First-principles data

r2SCAN meta-GGA gives orthorhombic Hf3NiIr2Zn2Al (Amm2, orthorhombic) a R at λ = 450 nm of 53 %, a R at λ = 550 nm of 51 %, a R at λ = 633 nm of 51 % and a R at λ = 650 nm of 52 %.
r2SCAN meta-GGA predicts that trigonal Sr2RhGa6 (P-3m1, trigonal) has a R at λ = 450 nm of 54 %, a R at λ = 550 nm of 63 %, a R at λ = 633 nm of 68 % and a R at λ = 650 nm of 68 %.
r2SCAN meta-GGA gives orthorhombic Ca4Cu3Al (Pmm2, orthorhombic) a R at λ = 450 nm of 57 %, a R at λ = 550 nm of 68 %, a R at λ = 633 nm of 69 % and a R at λ = 650 nm of 70 %.
r2SCAN meta-GGA predicts that Ti3Mn3Ge2Si (P-62m) has a R at λ = 450 nm of 48 %, a R at λ = 550 nm of 47 %, a R at λ = 633 nm of 56 % and a R at λ = 650 nm of 56 %.
r2SCAN meta-GGA predicts that monoclinic Sc6PtP2Se3 (C2/m, monoclinic) has a R at λ = 450 nm of 34 %, a R at λ = 550 nm of 26 %, a R at λ = 633 nm of 29 % and a R at λ = 650 nm of 29 %.
r2SCAN meta-GGA predicts that tetragonal Sc2RhAl8 (P4/mmm, tetragonal) has a R at λ = 450 nm of 59 %, a R at λ = 550 nm of 56 %, a R at λ = 633 nm of 55 % and a R at λ = 650 nm of 54 %.
r2SCAN meta-GGA predicts that monoclinic V6C5 (C2/m) has a R at λ = 450 nm of 47 %, a R at λ = 550 nm of 52 %, a R at λ = 633 nm of 56 % and a R at λ = 650 nm of 56 %.
r2SCAN+rVV10 predicts that monoclinic SbTeSe4 (P2/m, monoclinic) has a R at λ = 450 nm of 51 %, a R at λ = 550 nm of 51 %, a R at λ = 633 nm of 47 % and a R at λ = 650 nm of 46 %.
r2SCAN meta-GGA predicts that rhombohedral Sc2MgAu4In (R-3m, rhombohedral) has a R at λ = 450 nm of 46 %, a R at λ = 550 nm of 49 %, a R at λ = 633 nm of 58 % and a R at λ = 650 nm of 60 %.
r2SCAN meta-GGA gives rhombohedral Sc4MgPd2Zn (R-3m, rhombohedral) a R at λ = 450 nm of 39 %, a R at λ = 550 nm of 33 %, a R at λ = 633 nm of 41 % and a R at λ = 650 nm of 45 %.
r2SCAN meta-GGA gives YNi5Al7 (Imm2) a R at λ = 450 nm of 49 %, a R at λ = 550 nm of 47 %, a R at λ = 633 nm of 51 % and a R at λ = 650 nm of 52 %.
r2SCAN meta-GGA predicts that monoclinic La3Ni4In7 (C2/m, monoclinic) has a R at λ = 450 nm of 51 %, a R at λ = 550 nm of 53 %, a R at λ = 633 nm of 58 % and a R at λ = 650 nm of 59 %.
r2SCAN meta-GGA predicts that V2CSb (P63/mmc) has a R at λ = 450 nm of 47 %, a R at λ = 550 nm of 53 %, a R at λ = 633 nm of 57 % and a R at λ = 650 nm of 57 %.
r2SCAN meta-GGA gives Nb2Ru2In (Cmcm) a R at λ = 450 nm of 59 %, a R at λ = 550 nm of 59 %, a R at λ = 633 nm of 58 % and a R at λ = 650 nm of 57 %.
r2SCAN meta-GGA gives monoclinic Pt8InAl2 (C2/m, monoclinic) a R at λ = 450 nm of 55 %, a R at λ = 550 nm of 60 %, a R at λ = 633 nm of 62 % and a R at λ = 650 nm of 63 %.
r2SCAN meta-GGA gives cubic Yb3InC (Pm-3m, cubic) a R at λ = 450 nm of 35 %, a R at λ = 550 nm of 36 %, a R at λ = 633 nm of 39 % and a R at λ = 650 nm of 38 %.
r2SCAN meta-GGA gives monoclinic Ca2Rh2ZnSn3 (Cm, monoclinic) a R at λ = 450 nm of 43 %, a R at λ = 550 nm of 45 %, a R at λ = 633 nm of 49 % and a R at λ = 650 nm of 50 %.
r2SCAN meta-GGA gives orthorhombic V4W3Rh (Pmmm, orthorhombic) a R at λ = 450 nm of 56 %, a R at λ = 550 nm of 60 %, a R at λ = 633 nm of 65 % and a R at λ = 650 nm of 66 %.
r2SCAN meta-GGA predicts that cubic Ti3TaN4 (Pm-3m, cubic) has a R at λ = 450 nm of 56 %, a R at λ = 550 nm of 82 %, a R at λ = 633 nm of 91 % and a R at λ = 650 nm of 92 %.
r2SCAN meta-GGA gives ZrMn3B2 (P6/mmm) a R at λ = 450 nm of 47 %, a R at λ = 550 nm of 50 %, a R at λ = 633 nm of 51 % and a R at λ = 650 nm of 52 %.
r2SCAN meta-GGA gives orthorhombic TaNb2MoCo2 (Fmm2, orthorhombic) a R at λ = 450 nm of 58 %, a R at λ = 550 nm of 61 %, a R at λ = 633 nm of 64 % and a R at λ = 650 nm of 64 %.
r2SCAN meta-GGA predicts that tetragonal MgHf (P4/nmm, tetragonal) has a R at λ = 450 nm of 62 %, a R at λ = 550 nm of 62 %, a R at λ = 633 nm of 61 % and a R at λ = 650 nm of 61 %.
r2SCAN meta-GGA predicts that orthorhombic Y7In3C2 (Cmmm, orthorhombic) has a R at λ = 450 nm of 52 %, a R at λ = 550 nm of 49 %, a R at λ = 633 nm of 50 % and a R at λ = 650 nm of 50 %.
r2SCAN meta-GGA predicts that LiErGe (P-62m) has a R at λ = 450 nm of 54 %, a R at λ = 550 nm of 47 %, a R at λ = 633 nm of 51 % and a R at λ = 650 nm of 50 %.